Simulation summary

[GGA-PBEsol] TaAs (tantalum arsenide) (P6₃/mmc): density ρ = 12.50 g cm⁻³, ⟨dNN⟩ = 2.610 Å, lattice parameter along the a axis = 3.342 Å, c lattice constant = 7.029 Å, shortest distance between tantalum and a neighbouring atom = 2.610 Å
[MACE-MPA-0 (machine-learned potential)] ZnHgSSe (R3m), uniaxial [112̄0] strain of -2%: V/N = 25.1 Å3/atom
[GGA-PBEsol] InVSe4 (P21/c), -1% uniaxial strain along [010]: lattice parameter along the a axis = 6.282 Å, length of lattice vector b = 6.282 Å, c lattice constant = 6.377 Å, density ρ = 6.360 g cm⁻³, ⟨dNN⟩ = 2.505 Å, shortest Se nearest-neighbour distance = 2.441 Å
[SevenNet-0 (machine-learned potential)] cubic perovskite cesium cadmium fluoride (remark: without LO-TO splitting): maximum zone-center phonon frequency (no LO-TO splitting) = 325 cm⁻¹